First-principles data

- LuHfTaNbC₄ (#10): r2SCAN magnetic moment per atom 0.00 μB/atom
- Ru₂ZrSn (#225): r2SCAN magnetic moment per atom 0.00 μB/atom
- CaSnTeO₆ (#33): r2SCAN+rVV10 magnetic moment per atom 0.00 μB/atom
- MgBe₃Po₂Te₂ (#25): r2SCAN+rVV10 magnetic moment per atom 0.00 μB/atom
- KLa₂AgTe₄ (#14): r2SCAN+rVV10 magnetic moment per atom 0.00 μB/atom
- Ca₂NiF₆ (#147): r2SCAN+U+rVV10 (remark: the magnetic order is undecided) magnetic moment per atom 0.22 μB/atom
- LiNi₂MnO₄ (#65): r2SCAN+U magnetic moment per atom 0.00 μB/atom
- YbGa₃ (#194): r2SCAN magnetic moment per atom 0.00 μB/atom
- NaCa₆O₆(O₂) (#14): r2SCAN+U (remark: the magnetic order is undecided) magnetic moment per atom 0.07 μB/atom
- TiWSiO7 (P21): r2SCAN magnetic moment per atom 0.00 μB/atom
- CsLiBa₂TiNb₂O₁₀ (#129): r2SCAN magnetic moment per atom 0.00 μB/atom
- Y23Fe8SbO48 (P1): r2SCAN+U (remark: the magnetic order is undecided) magnetic moment per atom 0.50 μB/atom
- Eu₆Cl₃F₁₁ (#6): r2SCAN (remark: the magnetic order is undecided) magnetic moment per atom 2.00 μB/atom
- BeInAlSiN₄ (#7): r2SCAN magnetic moment per atom 0.00 μB/atom
- YHfB₃Sb (#187): r2SCAN magnetic moment per atom 0.00 μB/atom
- TiNbFe₂CoSi (#36): r2SCAN magnetic moment per atom 0.00 μB/atom
- Ir₃Ga (#194): r2SCAN magnetic moment per atom 0.00 μB/atom
- Ag₂Nb₃O₉ (#1): r2SCAN magnetic moment per atom 0.07 μB/atom
- Cs₂GeSe₃ (#12): r2SCAN+rVV10 magnetic moment per atom 0.00 μB/atom
- Cs3BiSe3 (P213): r2SCAN+rVV10 magnetic moment per atom 0.00 μB/atom
- Np₂P₂H (#72): r2SCAN magnetic moment per atom 1.40 μB/atom
- Na₂ScInS₄ (#166): r2SCAN magnetic moment per atom 0.00 μB/atom
- GaAl₄N₅ (#82): r2SCAN magnetic moment per atom 0.00 μB/atom
- TiNbV2O9Cl (P4/n): r2SCAN+U+rVV10 magnetic moment per atom 0.00 μB/atom
- CsNaBa₂Hg₂Se₂S₂F₂ (#12): r2SCAN+rVV10 magnetic moment per atom 0.00 μB/atom
- Ti2OsPd2 (I4/mmm): r2SCAN magnetic moment per atom 0.00 μB/atom
- W₄O₁₁ (#10): r2SCAN magnetic moment per atom 0.00 μB/atom
- LaGa₃Te₆ (#140): r2SCAN+rVV10 magnetic moment per atom 0.00 μB/atom
- HgNb₂S₄ (#166): r2SCAN+rVV10 (remark: the magnetic order is undecided) magnetic moment per atom 0.17 μB/atom
- Cu₅S₃ (#194): PBEsol magnetic moment per atom 0.00 μB/atom
- Ni2Pd4AgAu3 (Pmma): r2SCAN+rVV10 (remark: the magnetic order is undecided) magnetic moment per atom 0.00 μB/atom
- TiSi2AsPS2 (Pnma): r2SCAN magnetic moment per atom 0.00 μB/atom